hybrid DFT (HSE06) run on Hf1 S3 Se5 Sn3 (space group P3m1), ε_biax = +2% in the (0001) plane finished: photon energy at which the absorption coefficient reaches 10 μm⁻¹ = 2.299 eV, reflectivity at 589 nm = 31.61 %, index of refraction n for 589 nm light = 3.550, absorption index k at 589 nm = 0.247, index of refraction n for 193 nm light = 2.362, absorption index k at 193 nm = 2.285
DFT (r2SCAN) run on Sc2CrAuC (space group Cmmm), spins 120° spiral (remark: doubtful) finished: total energy with respect to the solution started from parallel spins = 26.14 meV per Cr atom
r²SCAN+D3(BJ) run on C12H8AgN5O3 (space group C2) finished: electron band mass = 2.52 m0
DFT (LDA) run on IrNi4 (space group I4/mmm) finished: net magnetic moment μ = 0.28 μB per atom
DFT (PBEsol) run on Co2 Mn1 Ni1 (space group P4/mmm) (remark: not the ground state; doubtful) finished: lowest optical-branch frequency at the BZ center (negative for an imaginary mode) = 176.7 1/cm
DFT (PBEsol) run on Co3 Ni4 Pd1 (space group C2/m), ε_biax = +1% in the (100) plane finished: N(E) within ~0.2 eV of E_F = 1.175 states/eV per atom, near-E_F spin polarization = -73.23 %, maximum atom-resolved spin moment = 1.732 μB, strain energy = 1.993 meV atom⁻¹, avg. in-plane stress (+ = tension) = 2.796 GPa
hybrid DFT (HSE06) run on PtZr3S6Se2 (space group R-3m) finished: calculated VBM–CBM gap = 1.03 eV
hybrid DFT (HSE06) run on Br2 Cl4 Rb2 Se1 (space group I4/mmm) finished: electron band mass = 0.54 m0